[PBEsol] Fe, (110)-oriented film, thickness ≈ 14 Å, Cu substituted for the outermost Fe: electronic density of states near the Fermi level (within about 0.2 eV) = 0.993 states/eV per atom, degree of spin polarisation around E_F = 5.14 %, maximum site-projected spin moment = 2.318 μB
[r²SCAN] orthorhombic N3NbTa2 (010) [Amm2], 5.9 Å thick layer: electronic density of states near the Fermi level (within about 0.2 eV) = 0.543 states/eV per atom
[PBEsol] Ta, (001)-oriented film, thickness ≈ 13 Å, In substituted for the outermost Ta: electronic density of states near the Fermi level (within about 0.2 eV) = 0.740 states/eV per atom
[optB86b-vdW] epsilon-Ti2N [P42/mnm], (100) surface, 12.4 Å film: electronic density of states near the Fermi level (within about 0.2 eV) = 0.894 states/eV per atom
[PBEsol] orthorhombic NiPdSi2 (010) [Pmn2_1], 10.7 Å thick layer: electronic density of states near the Fermi level (within about 0.2 eV) = 0.328 states/eV per atom
[PBEsol] orthorhombic NiSb2 [Pnnm]: electronic density of states near the Fermi level (within about 0.2 eV) = 0.411 states/eV per atom
[PBE] hcp Cu (0001), 8.3 Å thick layer: electronic density of states near the Fermi level (within about 0.2 eV) = 0.352 states/eV per atom
[RPBE] L21 Co2FeIn (remark: doubtful): electronic density of states near the Fermi level (within about 0.2 eV) = 0.321 states/eV per atom, degree of spin polarisation around E_F = 26.56 %
[r²SCAN] 1T-TiSe2 [P-3m1]: electronic density of states near the Fermi level (within about 0.2 eV) = 0.245 states/eV per atom, average electron speed at the Fermi level = 3.957 10⁵ m/s
[WC] δ-NW (11-20), 14.4 Å thick layer: electronic density of states near the Fermi level (within about 0.2 eV) = 0.519 states/eV per atom
[PBE] tetragonal Ag2Sc (001) [I4/mmm], 9.0 Å thick layer: electronic density of states near the Fermi level (within about 0.2 eV) = 0.956 states/eV per atom
[PBE+D3(BJ)] 3R-NbS2: electronic density of states near the Fermi level (within about 0.2 eV) = 0.858 states/eV per atom, average electron speed at the Fermi level = 2.493 10⁵ m/s
[LDA] SnGeSe4 [C2/m], sheet, 2 layers: electronic density of states near the Fermi level (within about 0.2 eV) = 0.150 states/eV per atom
[PBE] hcp Al (10-10) [P6_3/mmc], 9.8 Å thick layer: electronic density of states near the Fermi level (within about 0.2 eV) = 0.454 states/eV per atom
[PBEsol] Zr2N [P42/mnm]: electronic density of states near the Fermi level (within about 0.2 eV) = 0.512 states/eV per atom
[optB88-vdW] CoNiCu [Imm2]: electronic density of states near the Fermi level (within about 0.2 eV) = 1.192 states/eV per atom, average electron speed at the Fermi level = 2.305 10⁵ m/s, degree of spin polarisation around E_F = -74.03 %, maximum site-projected spin moment = 1.560 μB
[PBE] Si2TiZr, (100)-oriented film, around 10 Å in thickness, indices relative to the ordered structure's axes, outermost Zr exchanged for Ta: electronic density of states near the Fermi level (within about 0.2 eV) = 0.496 states/eV per atom
[RPBE] Zr, (111)-oriented film, thickness ≈ 10 Å, Ti substituted for the outermost Zr: electronic density of states near the Fermi level (within about 0.2 eV) = 1.495 states/eV per atom, degree of spin polarisation around E_F = 27.13 %, maximum site-projected spin moment = 0.833 μB
[PBEsol] tetragonal CuRuTiW (110) [P4mm], 8.8 Å thick layer: electronic density of states near the Fermi level (within about 0.2 eV) = 0.870 states/eV per atom
[PBEsol] hexagonal Co3Nb [P6_3/mmc]: electronic density of states near the Fermi level (within about 0.2 eV) = 0.972 states/eV per atom
[LDA] hexagonal Mn3Sn (0001) [P6_3/mmc], 4.3 Å thick layer: electronic density of states near the Fermi level (within about 0.2 eV) = 1.331 states/eV per atom, degree of spin polarisation around E_F = -40.48 %, maximum site-projected spin moment = 3.300 μB
[PBE+D3(BJ)] monoclinic MoNbS4 [Cm], free-standing 2D crystal, 2 layers thick: electronic density of states near the Fermi level (within about 0.2 eV) = 0.339 states/eV per atom
[PBEsol+D3(BJ)] antifluorite Mg2Sn [Fm-3m] (remark: doubtful): electronic density of states near the Fermi level (within about 0.2 eV) = 0.080 states/eV per atom
[PBEsol] Ta2NbCN2 [Amm2], (010) surface, 9.2 Å film: electronic density of states near the Fermi level (within about 0.2 eV) = 0.520 states/eV per atom